DFT results

monoclinic Ag₂Li₂MoO₄ (C2/m), at the lattice parameters of Na₂Li₂MoO₄ by N12 => near-Fermi-level density of states (DOS, window half-width ≈ 0.2 eV) 0.238 states/eV per atom, degree of spin polarisation around E_F 64.89 %, maximum local spin moment 0.607 μ_B
Hf2VIn (P4/mmm), +1% biaxial strain in the (001) plane, other dimensions held by PBEsol => near-Fermi-level density of states (DOS, window half-width ≈ 0.2 eV) 1.093 states/eV per atom, Fermi-surface average of v_F 2.724 10⁵ m/s, strain energy 2.969 meV/atom, mean in-plane stress σ_∥ (positive = tensile) 2.628 GPa
cubic Fr₂KAlCl₆ (Fm3̄m) by r2SCAN => effective mass of electrons 0.41 m₀
tetragonal YInCu₂O₂Se₂ (P4mm) by LDA (remark: doubtful: it includes the strain energy of another functional's geometry) => heat of formation -1.43 eV/atom